First-principles data

According to HSE06, Ga1 Mg1 Pd2 [P4/mmm, tetragonal] has a cell volume per atom of 15.0 Å3/atom.
When unstrained C (diamond, Fd-3m) is measured, the highest zone-centre phonon is 1332 cm⁻¹ (single crystal, T2g, Raman). According to r²SCAN, cubic diamond (carbon) (+1.2% uniaxial strain along [111]) (remark: without LO-TO splitting) has a highest-frequency Γ mode without LO–TO splitting of 1321 cm^-1.
According to r²SCAN, Ba5Mg [P4/mmm] has a calculated density of 3.347 g/cm^3, a mean distance to the closest neighbouring atom of 4.097 Å, a lattice parameter a of 4.433 Å, a unit-cell edge length c of 17.95 Å and a mean distance between the Ba site and its first-shell neighbors of 4.433 Å.
According to r²SCAN+D3(BJ), Al1 Lu1 Mg1 O4 [Imma, orthorhombic] (remark: doubtful) has a harmonic mean of the directional hole effective masses of 1.902 m_e.
According to r²SCAN, Ba1 Ca1 O4 Sr2 [Cmmm, orthorhombic] has a static εr of 21.2.
According to LDA, TiNi4Cu [F-43m] (remark: doubtful) has a DOS within ~0.2 eV of EF of 0.596 states/eV per atom.
At the r²SCAN level, Cd3 Mg2 S3 Te2 [R3m, rhombohedral] shows a frequency of the lowest Γ-point optical mode (negative values denote imaginary frequencies) of 25.43 cm^-1.
According to HSE06, ordered InAs0.25Sb0.75 [R3m, rhombohedral] has a ΔHf of -0.24 eV per atom.
According to PBEsol, Zr2HfGeO8 [I-4] has a Voigt–Reuss–Hill shear modulus of 61.36 GPa, a modulus of elasticity (Hill average) of 168.3 GPa, a frequency of the highest optical mode at Γ in the computed cell of 737.8 cm^-1, a mixing energy relative to ZrGeO4 and ZrHfO4 in the I41/a structure of -11.02 meV per atom and a Poisson's ratio (Hill) of 0.372.
At the rMGGAC level, ZrAuLi2 [Pmm2] shows a DOS within ~0.2 eV of EF of 0.558 states/eV per atom and an average Fermi velocity of 4.185 10⁵ m/s.
According to PBEsol, Al2 Bi1 La1 O6 [R3, rhombohedral] (+3% biaxial strain in the (0001) plane) has a cell volume per atom of 11.4 Å3/atom.
According to HSE06, CeCuOTe [P4/nmm] has a cell volume per atom of 20.2 Å3/atom.